Simulation summary

formula  space group  case  theory  remark  result
Sc2InN3  P4/nmm  (100) surface, 9.6 Å film  r²SCAN  -  E_vac − E_CBM 3.48 eV
Re3Cl8F  P1  short dopant–dopant distance  r²SCAN  doubtful: it includes the strain energy of another functional's geometry  E_int of the pair (< 0 for attraction) -0.361 eV
MgSn2Pb2Se5  Cm  -  PBEsol  -  formation energy per atom -0.62 eV atom⁻¹
γ′-Pt3Al  -  substitutional cadmium on the aluminum site (Cd_{Al}), site fraction 1/8  SOGGA  -  substitutional energy 2.29 eV
TaCo2Al5 (100)  I4/mmm  film 9.7 angstroms in thickness  r²SCAN  -  workfunction 4.67 eV
In7As3Sb4  C2/m  substitutional mercury on the indium site (Hg_{In}) (next to 1 As and 5 Sb), site fraction 1/21  r2SCAN+SOC  -  density of states within about 0.4 eV of the Fermi energy 0.473 states/eV per atom
Ag5Al  -  (11-20) film, about 9 Å thick ({110} on the underlying cubic axes), with Au for the outermost Ag  HSE06  doubtful  density of states within about 0.2 eV of the Fermi energy 0.314 states/eV per atom
RuAgO3  Pmmm  neutral oxygen vacancy (V_{O}) (2-fold site), 30-atom simulation cell, with respect to the elemental phases  MACE-MPA-0 (machine-learned potential)  -  ΔE_f 2.54 eV